Formula & System & Functional & Remark & Result \\
\hline
rutile TiO2 with 2 Ti replaced by Al and 1 oxygen vacancy in a supercell of 16 formula units & lowest arrangement found, (101) film at 0% biaxial strain, space group Fmm2, the ideal rutile cell's axes & PBEsol on r2SCAN+rVV10 geometries & not checked against measurements; functionals give different space groups; for one orientation of the dopants & site-averaged aa component of the O Born effective charge tensor -2.73 e; mean Born effective charge Z*bb of O -2.73 e; site-averaged BEC of O along c -3.44 e \\
rutile TiO2 codoped with 1 Al_Ti and 1 F_O per 8 f.u. & energetically most favorable arrangement found, stress-free monoclinic cell (Cm), referred to ideal rutile axes with a ≤ b & PBEsol on r2SCAN+rVV10 geometries & not checked against measurements & site-averaged aa component of the O Born effective charge tensor -2.83 e; mean Born effective charge Z*bb of O -2.83 e; site-averaged BEC of O along c -3.37 e; site-averaged aa component of the F Born effective charge tensor -1.57 e; mean Born effective charge Z*bb of F -1.57 e; site-averaged BEC of F along c -1.69 e \\
rutile TiO2 codoped with 1 Pb_Ti and 2 F_O per 8 f.u. & stress-free orthorhombic cell (Imm2), most stable ordering examined, axes of the rutile prototype with a ≤ b & PBEsol on r2SCAN+rVV10 geometries & not checked against measurements & site-averaged aa component of the O Born effective charge tensor -2.76 e; mean Born effective charge Z*bb of O -2.76 e; site-averaged BEC of O along c -2.99 e; site-averaged aa component of the F Born effective charge tensor -1.26 e; mean Born effective charge Z*bb of F -1.26 e; site-averaged BEC of F along c -2.28 e \\
perovskite-type SrGeO3 & stress-free, space group Pm-3m, pseudocubic axes a ≤ b ≤ c & PBEsol on r2SCAN+rVV10 geometries & not checked against measurements; its symmetry isn't settled & site-averaged aa component of the O Born effective charge tensor -2.38 e; mean Born effective charge Z*bb of O -2.38 e; site-averaged BEC of O along c -2.38 e \\